Computed values

splitting of a free PbOF2 molecule into neutral PbF2 and O fragments / CCSD(T)//ωB97X-D3(BJ) (remark: not checked against measurements) / bond dissociation energy (BDE) at 0 K: 0.58 eV
gas-phase dissociation V(vinyl)Cl3 → VCl3 + C2H3 / B2GP-PLYP-D3(BJ)//ωB97X-D3(BJ) (remark: not checked against measurements) / bond dissociation energy (BDE) at 0 K: 2.36 eV
the gas-phase dissociation IrOBr4 → IrOBr3 + Br / B2GP-PLYP-D3(BJ)//ωB97X-D3(BJ) (remark: not checked against measurements) / bond dissociation energy (BDE) at 0 K: 0.85 eV
splitting of a free SeH(SH) molecule into neutral Se(SH) and H fragments / CCSD(T)//ωB97X-D3(BJ) (remark: not checked against measurements) / bond dissociation energy (BDE) at 0 K: 2.86 eV
the gas-phase dissociation AlMe2(SiH3) → AlMe(SiH3) + CH3 / ωB97M-V//ωB97X-D3(BJ) (remark: not checked against measurements) / bond dissociation energy (BDE) at 0 K: 3.53 eV
the gas-phase dissociation C2F5CH=CH2 → CF3CFCHCH2 + F, parent molecule: 3,3,4,4,4-pentafluoro-1-butene / B2GP-PLYP-D3(BJ)//ωB97X-D3(BJ) (remark: not checked against measurements) / bond dissociation energy (BDE) at 0 K: 4.35 eV
vapor-phase Sn(OH)4 splitting into neutral Sn(OH)3 and OH fragments / ωB97M-V//ωB97X-D3(BJ) (remark: not checked against measurements) / bond dissociation energy (BDE) at 0 K: 3.74 eV
Se–O bond in gas-phase SeO / ωB97M-V//ωB97X-D3(BJ) (remark: not checked against measurements) / bond dissociation energy (BDE) at 0 K: 4.28 eV
splitting of a free CHCl2I molecule into neutral CHCl2 and I fragments / PBE0-D3(BJ)//ωB97X-D3(BJ) (remark: not checked against measurements) / bond dissociation energy (BDE) at 0 K: 1.80 eV
splitting of a free CoBr(CO)3 molecule into neutral Co(CO)3 and Br fragments / r²SCAN-D4//ωB97X-D3(BJ) (remark: not checked against measurements; a ground state's spin is unsure) / bond dissociation energy (BDE) at 0 K: 2.88 eV
the gas-phase dissociation NEtMe → MeN=CH2 + CH3, parent molecule: ethylmethylaminyl radical / ωB97M-V//ωB97X-D3(BJ) (remark: not checked against measurements) / bond dissociation energy (BDE) at 0 K: 1.04 eV
Os–S bond in gas-phase OsS / PBE0-D3(BJ)//ωB97X-D3(BJ) (remark: not checked against measurements; includes a large, rough spin-orbit shift) / bond dissociation energy (BDE) at 0 K: 4.18 eV
the gas-phase dissociation CoOF → CoF + O / B2GP-PLYP-D3(BJ)//ωB97X-D3(BJ) (remark: not checked against measurements; a ground state's spin is unsure) / bond dissociation energy (BDE) at 0 K: 4.78 eV
gas-phase dissociation Mn(MeCp)(CO)3 → Mn(MeCp)(CO)2 + CO / B2GP-PLYP-D3(BJ)//ωB97X-D3(BJ) (remark: not checked against measurements; the double hybrid and the other functionals disagree; a ground state's spin is unsure; spin-contaminated) / bond dissociation energy (BDE) at 0 K: 3.35 eV
the gas-phase dissociation SnCl2Br → SnClBr + Cl / ωB97M-V//ωB97X-D3(BJ) (remark: not checked against measurements) / bond dissociation energy (BDE) at 0 K: 1.91 eV
vapor-phase RhI(CO)2 splitting into neutral RhI(CO) and CO fragments / PBE0-D3(BJ)//ωB97X-D3(BJ) (remark: not checked against measurements; a ground state's spin is unsure) / bond dissociation energy (BDE) at 0 K: 2.00 eV
the gas-phase dissociation PH(OH) → P(OH) + H / PBE0-D3(BJ)//ωB97X-D3(BJ) (remark: not checked against measurements) / bond dissociation energy (BDE) at 0 K: 3.03 eV
the gas-phase dissociation BMe2(OEt) → BMe2 + OEt / CCSD(T)//ωB97X-D3(BJ) (remark: not checked against measurements; a structure keeps a stray imaginary mode) / bond dissociation energy (BDE) at 0 K: 5.90 eV
vapor-phase Ga(SiH3)2 splitting into neutral Ga(SiH3) and SiH3 fragments / PBE0-D3(BJ)//ωB97X-D3(BJ) (remark: not checked against measurements) / bond dissociation energy (BDE) at 0 K: 1.52 eV
the gas-phase dissociation MnBr(CO)2 → Mn(CO)2 + Br / r²SCAN-D4//ωB97X-D3(BJ) (remark: not checked against measurements) / bond dissociation energy (BDE) at 0 K: 3.26 eV
vapor-phase CoCl2(NH3) splitting into neutral CoCl2 and NH3 fragments / B2GP-PLYP-D3(BJ)//ωB97X-D3(BJ) (remark: not checked against measurements) / bond dissociation energy (BDE) at 0 K: 1.10 eV
the gas-phase dissociation 2-C4F8 → CF3CFCCF3 + F, parent molecule: (E)-octafluoro-2-butene / PBE0-D3(BJ)//ωB97X-D3(BJ) (remark: not checked against measurements) / bond dissociation energy (BDE) at 0 K: 4.96 eV
vapor-phase Ir(SiH3)(CO)3 splitting into neutral Ir(SiH3)(CO)2 and CO fragments / CCSD(T)//ωB97X-D3(BJ) (remark: not checked against measurements) / bond dissociation energy (BDE) at 0 K: 1.60 eV
gas-phase dissociation As(NMe2)2 → As(NMe2) + NMe2 / CCSD(T)//ωB97X-D3(BJ) (remark: not checked against measurements; a ground state's spin is unsure) / bond dissociation energy (BDE) at 0 K: 2.38 eV